DFT results

(110) Hf3RuPd2 surface [No. 123], d_slab = 9.0 Å by r²SCAN → surface energy σ 1.70 J m-2